Task: estimate the DFT-PBEsol result for cubic TiHfSr₂O₆ in No. 225.
Answer: volume per atom 13 Å³/atom

Q: What does DFT-PBE give for monoclinic ordered Hf₀.₅Ti₀.₅O₂ in No. 7 (-1% equibiaxial strain in (001))?
A: The longest center-to-vertex distance in the O coordination polyhedron is 2.178 Å and the ε_⊥ (normal to the (001) plane) is 0.986 %.

Task: estimate the PET-OMat-S (machine-learned potential) result for Li8PtO6 in R-3 (at 5 GPa).
Answer: volume per atom 8 Å³/atom

Q: What does MACE-MPA-0 (machine-learned potential) give for tetragonal lead iron tantalate in No. 123?
A: The volume per atom is 13 Å³/atom.

Q: What does rev-vdW-DF2 give for monoclinic RePtS₄ in No. 10?
A: The calculated bandgap is 0.0 eV.

Task: estimate the SCAN result for cubic Cu₂AgSb in No. 216 (P = 4 GPa).
Answer: N(E) within ~0.2 eV of E_F 0.277 states/eV per atom and mean carrier speed at the Fermi energy 6.286 10⁵ m/s

Task: estimate the rev-vdW-DF2 result for WVSeTe3 in P3m1.
Answer: volume per atom 24 Å³/atom

Task: estimate the DFT-r2SCAN result for Pb2TiSnO6 in Pmm2 (-1.5% biaxial strain in the (001) plane).
Answer: calculated minimum direct band gap 2.701 eV

Task: estimate the PBE+U result for triclinic V₃MnSrO₁₀ in No. 2.
Answer: volume per atom 13 Å³/atom

Task: estimate the RPBE result for orthorhombic TiSnSi₂O₈ in No. 47.
Answer: m_e* 0.58 m_0

Task: estimate the PBE+D3(BJ) result for hexagonal Sn₄CuAs₃ in No. 187.
Answer: N(E) within ~0.2 eV of E_F 0.465 states/eV per atom

Task: estimate the PET-OMAD-S (machine-learned potential) result for orthorhombic NbTaO₅ in No. 25 (-2% [001] uniaxial strain).
Answer: elastic strain energy 6.040 meV atom⁻¹ and σ (uniaxial, tension positive) -7.979 GPa